{"compound": "InGa3P3Sb", "space_group": "R3m, rhombohedral", "system": "(0001) in-plane biaxial strain of +1%", "method": "GFN1-xTB (tight binding)", "ΔE vs. the undeformed cell [meV/atom]": 2.007, "average of the two in-plane principal stresses (tension taken as positive) [GPa]": 1.290}
{"compound": "Mg2Hg4Se5S", "space_group": "Cm", "system": "+1.5% biaxial strain in the (100) plane", "method": "SevenNet-l3i5 (machine-learned potential)", "ΔE vs. the undeformed cell [meV/atom]": 2.386, "average of the two in-plane principal stresses (tension taken as positive) [GPa]": 0.879}
{"compound": "CsHS", "space_group": "P2_1/m, monoclinic", "system": "(010) in-plane biaxial strain of +0.5%", "method": "PBEsol", "ΔE vs. the undeformed cell [meV/atom]": 0.086, "average of the two in-plane principal stresses (tension taken as positive) [GPa]": 0.101}
{"compound": "Mn5Fe", "space_group": "P-62m, hexagonal", "system": "[11-20], [1-100] shear strain component = +3.38%", "method": "PET-OMat-S (machine-learned potential)", "ΔE vs. the undeformed cell [meV/atom]": 3.806, "σ_shear [GPa]": 3.231}
{"compound": "KSrCO3F", "space_group": "P-6m2, hexagonal", "system": "-3% equibiaxial strain in (0001), other strain components zero", "method": "PBEsol", "ΔE vs. the undeformed cell [meV/atom]": 14.10, "average of the two in-plane principal stresses (tension taken as positive) [GPa]": -4.723}
{"compound": "hexagonal CdSe", "system": "(11-20) in-plane biaxial strain of -0.8%", "method": "PBEsol", "ΔE vs. the undeformed cell [meV/atom]": 0.905, "average of the two in-plane principal stresses (tension taken as positive) [GPa]": -0.533}
{"compound": "RbInO2", "space_group": "R-3m", "system": "+3% uniaxial strain along [0001], other dimensions held", "method": "SevenNet-0 (machine-learned potential)", "ΔE vs. the undeformed cell [meV/atom]": 6.260, "σ (uniaxial, tension positive) [GPa]": 4.047}
{"compound": "Pb2SeTe", "space_group": "R-3m, rhombohedral", "system": "(0001) in-plane biaxial strain of -1.5%", "method": "r²SCAN", "ΔE vs. the undeformed cell [meV/atom]": 3.145, "average of the two in-plane principal stresses (tension taken as positive) [GPa]": -1.061}
{"compound": "zinc-blende AlP", "space_group": "F-43m", "system": "-2.4% biaxial strain in the (111) plane, other dimensions held", "method": "PBEsol", "ΔE vs. the undeformed cell [meV/atom]": 16.53, "average of the two in-plane principal stresses (tension taken as positive) [GPa]": -5.643}
{"compound": "InB3N4", "space_group": "Cm, monoclinic", "system": "(001) in-plane biaxial strain of -0.5%", "method": "PBEsol", "ΔE vs. the undeformed cell [meV/atom]": 0.791, "average of the two in-plane principal stresses (tension taken as positive) [GPa]": -2.661}
{"compound": "orthorhombic LaGaO3", "space_group": "Pnma, orthorhombic", "system": "(001) in-plane biaxial strain of -0.75%", "method": "PBEsol", "ΔE vs. the undeformed cell [meV/atom]": 1.062, "average of the two in-plane principal stresses (tension taken as positive) [GPa]": -1.960}
{"compound": "CsBe4P3", "space_group": "P4/mmm, tetragonal", "system": "uniaxial strain ε = +2% along [100]", "method": "LAK", "ΔE vs. the undeformed cell [meV/atom]": 3.266, "σ (uniaxial, tension positive) [GPa]": 2.989}